r2SCAN meta-GGA run on CuLa₈Si₂ (No. 12) finished: real dielectric function ε1(633 nm) = -6.2, ε2 at 633 nm = 21
r2SCAN meta-GGA run on Zn₂IrMg (No. 225) finished: real dielectric function ε1(633 nm) = -7.3, ε2 at 633 nm = 14
r2SCAN meta-GGA run on Ga₂Pd₄Sc₃ (No. 12) finished: real dielectric function ε1(633 nm) = -3.3, ε2 at 633 nm = 11
r2SCAN meta-GGA run on Sr2Pt4ZnGe3 (P-4m2) finished: real dielectric function ε1(633 nm) = -7.2, ε2 at 633 nm = 12
r2SCAN meta-GGA run on Mg2AgAl3 (P63/mmc) finished: real dielectric function ε1(633 nm) = -25, ε2 at 633 nm = 30
r2SCAN meta-GGA run on Sn₂Ga₃NiY₃ (No. 189) finished: real dielectric function ε1(633 nm) = 8.7, ε2 at 633 nm = 25
r2SCAN meta-GGA run on IrRu₂W (No. 40) finished: real dielectric function ε1(633 nm) = 18, ε2 at 633 nm = 39
r2SCAN meta-GGA run on Rh₃YbB₂ (No. 191) finished: real dielectric function ε1(633 nm) = -0.62, ε2 at 633 nm = 20
r2SCAN meta-GGA run on TaCoRhGa (F-43m) finished: real dielectric function ε1(633 nm) = 23, ε2 at 633 nm = 17
r2SCAN meta-GGA run on Zn₂Cu₃La₂ (No. 12) finished: real dielectric function ε1(633 nm) = -8.6, ε2 at 633 nm = 15
r2SCAN meta-GGA run on In₆RhGe₂ (No. 189) finished: real dielectric function ε1(633 nm) = -18, ε2 at 633 nm = 34
r2SCAN meta-GGA run on Al₁₅Ga₄Zn (No. 123) finished: real dielectric function ε1(633 nm) = -62, ε2 at 633 nm = 32
r²SCAN+rVV10 run on PaHBr₂ (No. 160) finished: real dielectric function ε1(633 nm) = 2.5, ε2 at 633 nm = 1.2
r2SCAN meta-GGA run on L21 InCu₂Dy finished: real dielectric function ε1(633 nm) = 2.5, ε2 at 633 nm = 15
r2SCAN meta-GGA run on LaAuH (P4/nmm) finished: real dielectric function ε1(633 nm) = 0.70, ε2 at 633 nm = 8.7
r2SCAN meta-GGA run on Mg2AgSn2 (Cmmm) finished: real dielectric function ε1(633 nm) = -30, ε2 at 633 nm = 9.9
r2SCAN meta-GGA run on W₅Ge₃ (No. 140) finished: real dielectric function ε1(633 nm) = 0.02, ε2 at 633 nm = 23
r2SCAN meta-GGA run on Rh₅Mg₂GeSi₂ (No. 127) finished: real dielectric function ε1(633 nm) = -0.05, ε2 at 633 nm = 16
r2SCAN meta-GGA run on Zn₄RuLa (No. 65) finished: real dielectric function ε1(633 nm) = 9.5, ε2 at 633 nm = 17
r2SCAN meta-GGA run on Rh₃Mg₂P (No. 166) finished: real dielectric function ε1(633 nm) = -0.22, ε2 at 633 nm = 26
r2SCAN meta-GGA run on Cr2C (P-31m) finished: real dielectric function ε1(633 nm) = 5.7, ε2 at 633 nm = 30
r2SCAN meta-GGA run on ZnMg₂La (No. 216) finished: real dielectric function ε1(633 nm) = 2.3, ε2 at 633 nm = 31
r2SCAN meta-GGA run on Al₂Mo₃GeSi₃ (No. 5) finished: real dielectric function ε1(633 nm) = 19, ε2 at 633 nm = 17
r2SCAN meta-GGA run on Pt₈Rh (No. 139) finished: real dielectric function ε1(633 nm) = -22, ε2 at 633 nm = 25
r2SCAN meta-GGA run on TaAuS₂ (No. 194) finished: real dielectric function ε1(633 nm) = 13, ε2 at 633 nm = 13
r2SCAN meta-GGA run on Zn₂NiSc (No. 63) finished: real dielectric function ε1(633 nm) = -0.74, ε2 at 633 nm = 19
r2SCAN meta-GGA run on ZnAu₂Ti (No. 225) finished: real dielectric function ε1(633 nm) = 1.4, ε2 at 633 nm = 11
r2SCAN meta-GGA run on Pt₄Y₃Ca (No. 139) finished: real dielectric function ε1(633 nm) = -7.0, ε2 at 633 nm = 13
r²SCAN+rVV10 run on Bi₂SbAs (No. 160) finished: real dielectric function ε1(633 nm) = 24, ε2 at 633 nm = 27
r2SCAN meta-GGA run on RhNiAs₄ (No. 14) finished: real dielectric function ε1(633 nm) = 12, ε2 at 633 nm = 29
r2SCAN meta-GGA run on GaScY₂ (No. 123) finished: real dielectric function ε1(633 nm) = 3.0, ε2 at 633 nm = 17
r2SCAN meta-GGA run on Mg₂B (No. 166) finished: real dielectric function ε1(633 nm) = -25, ε2 at 633 nm = 23